Computed values

Compound; Symmetry; Theory; Atomic volume [Å³/atom]
Fe5Pt3; Cmmm, No. 65; r2SCAN meta-GGA; 13.6